{"compound": "tetragonal Co2PtNi", "space_group": "P4/mmm", "system": "neutral O in an interstitial position (O(i)), 32-atom simulation cell, with respect to the elemental phases", "method": "r2SCAN", "formation energy E_f [eV]": -0.9}
{"compound": "orthorhombic Sr2CdO3", "space_group": "Imm2", "system": "neutral Cd self-interstitial (Cd(i)), 30-atom simulation cell, with respect to the elemental phases", "method": "MACE-MPA-0 (machine-learned potential)", "remark": "doubtful", "formation energy E_f [eV]": 2.7}
{"compound": "Rb2Cu2HfTe4", "space_group": "C2/m", "method": "LDA", "remark": "doubtful: it includes the strain energy of another functional's geometry", "E_form [eV/atom]": -0.7}
{"compound": "monoclinic ordered IrI2.5Br0.5", "space_group": "Cm", "method": "r2SCAN+rVV10", "remark": "doubtful", "CBM effective mass [m₀]": 0.85}
{"compound": "monoclinic Bi5Sb7 (010) surface", "space_group": "Cm", "system": "thickness t = 19.9 Å", "method": "r2SCAN", "surface energy σ [J m⁻²]": 0.5}
{"compound": "monoclinic Ti6PtNiSi8", "space_group": "Pm", "method": "PBEsol", "a-axis length [Å]": 4.919, "b [Å]": 3.728, "lattice parameter c [Å]": 12.43}
{"compound": "tetragonal Ti5Pd3", "space_group": "P4/mmm", "method": "SevenNet-0 (machine-learned potential)", "remark": "doubtful: it relaxed to a cell whose proportions differ from the given one's by over 8%", "second-order elastic constant C44 [GPa]": 20.05, "VRH Poisson's ratio": 0.437, "polycrystalline longitudinal sound velocity [km s⁻¹]": 4.943, "speed of sound (shear waves, polycrystal) [km s⁻¹]": 1.650, "Θ_D (elastic) [K]": 221.1}
{"compound": "trigonal In3Al3P4As2", "space_group": "P3m1", "method": "r2SCAN", "a-axis length [Å]": 4.066, "lattice parameter c [Å]": 20.00}